Simulation summary

aqueous [WO(C3H4O3)(OH)2(H2O)], distorted octahedral, singlet, ligand bound by 1 alcohol O and 1 carboxyl O; ligand, in any protonation state: L-lactate / B3LYP-D4/C-PCM with no outer waters / bond length from W to the ligand's alcohol O: 1.914 Å / bond length from W to the ligand's carboxyl O: 2.060 Å / bond length from W to oxo: 1.715 Å / bond length from W to hydroxide: 1.900 Å / bond length from W to water: 2.381 Å